Simulation summary

According to HSE06, an Au atom occupying a Si lattice site (AuSi) in low quartz (SiO2) (charge +1, spin 1, about C1 symmetry, nucleus: O with 1 Si at 1.65 Å and 1 Au at 1.87 Å, 1.87 Å from the atom with the most spin, the lower in isotropic coupling's size of 2 such) has a ¹⁷O isotropic hyperfine coupling constant of -11.4 MHz, a ¹⁷O anisotropic HFCC A_aniso (A∥ = A_iso + 2A_aniso) of -27.2 MHz, a nuclear quadrupole coupling constant of ¹⁷O of 7.81 MHz, an asymmetry of the EFG tensor of 0.88, a net spin within the atom's Voronoi cell of 0.329 electrons and an atomic s spin population ρ_s (PAW sphere) of 0.005 electrons.

At the scalar-relativistic CCSD(T) level, the Si–Sn pair (neutral atoms, isolated) (lowest electronic state found, classical scattering by the repulsive part of the potential, by centre-of-mass energy) (remark: not checked against measurements) shows a momentum-transport cross section for collisions at 100 eV of 3.86 Å², a momentum-transport cross section for collisions at 300 eV of 2.35 Å² and a momentum-transport cross section for collisions at 1000 eV of 1.23 Å².

According to PBE0-D3(BJ), gaseous AlCl2(O2CH) has a central-atom-to-ligand Al-Cl distance of 2.077 Å, a central-atom-to-ligand Al-O distance of 1.890 Å, an intrinsic atomic orbital partial charge on the central aluminum of 1.19 e and a Q_Bader of the central Al of 2.47 e.

At the r2SCAN level, an O atom (bonded to 2 In and 2 Zn; 3.48 Å from the defect) at interstitial H (charge -1; as a hydroxyl; nearest metals Zn at 2.5 Å, In at 2.5 Å, In at 2.7 Å, Zn at 2.7 Å and Zn at 2.8 Å) in melt-quenched amorphous InGaZnO4 (quench rate 270 K/ps) (remark: such values missed their lab check; a learned potential made the glass; the structure isn't a minimum in HSE06; it may ionize in a larger cell; metals trap two of the electrons, and in HSE06 such forms are almost never as stable as charge +1; includes a lasting rearrangement of the glass) shows an oxygen-17 quadrupolar coupling C_Q of -2.17 MHz and an asymmetry η_Q of the quadrupole coupling tensor of 0.59.

According to r2SCAN ΔSCF, Mg on C's site next to O on C's site in C (space group Fd-3m) (charge -2, atom: Mg with 1 O at 1.72 Å and 10 C at 1.85 to 2.58 Å, part of the defect) (remark: such values missed their lab check, which had only other elements; the frozen core may make Mg's shifts 10 to 20% too large) has a Mg 2p core-level binding energy shift relative to substitutional Mg on the C site in charge state -2 of 1.02 eV, an initial-state Mg 2p binding-energy shift with respect to the Mg_C defect with charge -2 of 0.81 eV and a final-state component of the Mg 2p CLS (vs. Mg_C with q = -2) of 0.21 eV.

According to r2SCAN, an In atom occupying a C lattice site (InC) in beta-SiC (remark: this charge state isn't settled) has a net atomic charge of In from Bader analysis, defect charge state +3 of 0.07 e, a net atomic charge of In from Bader analysis, defect charge state +2 of -0.13 e and a net atomic charge of In from Bader analysis, defect charge state +1 of -0.29 e.

According to harmonic transition-state theory on r2SCAN+rVV10//rev-vdW-DF2, decomposition of adsorbed CH2CH to adsorbed CH2 and adsorbed CH on the Ru(10-11) surface (remark: the same calculation in rev-vdW-DF2 missed its lab check on barriers) has a log10 of the forward rate constant in s⁻¹ at 200 °C of 4.9, a log10 of the forward rate constant in s⁻¹ at 300 °C of 6.4, a log10 of the forward rate constant in s⁻¹ at 400 °C of 7.4 and a base-10 logarithm of the per-site reverse rate constant in s⁻¹ at 300 °C and unit coverages of -4.0.

According to rev-vdW-DF2//r2SCAN+rVV10, the reaction O-H* + HfCp2Me2 → O-Hf(C5H5)Me2* + CpH (HfCp2Me2 = bis(cyclopentadienyl)dimethylhafnium) at a full inhibitor layer of bis(dimethylamino)dimethylsilane (bound by SiMe2(NMe2)2 + H* → SiC4H12N* + C2H7N; 1.7 per nm²), less one molecule per cell, on a-HfO2 slab with 6.7 surface OH per nm² (1.19 nm² cell) (remark: not checked against measurements; one patch of a glass that a learned potential made) has a net reaction energy with reactants and products at infinite separation of -0.30 eV.